First-principles data

[r2SCAN meta-GGA] rhombohedral La2RuZn3 (R-3m, rhombohedral): principal EFG component Vzz at the La site = -2.17 ×10²¹ V/m², lanthanum electric field gradient (EFG) asymmetry parameter = 0.00, modulus of the lanthanum nuclear quadrupole coupling e²Qq/h = 10.8 MHz, highest NQR transition frequency for La = 2.31 MHz, principal EFG component Vzz at the Ru site = 0.27 ×10²¹ V/m², ruthenium electric field gradient (EFG) asymmetry parameter = 0.00
[r2SCAN meta-GGA] NbCoIr (P63/mmc): cell volume per atom = 14 Å^3/atom
[HSE06 hybrid DFT] triclinic CoBO3 (P-1, triclinic): theoretical direct band gap = 3.37 eV
[r2SCAN meta-GGA] monoclinic Au5In4 (C2/m, monoclinic): density of states at the Fermi level with spin-orbit coupling = 0.28 per eV per atom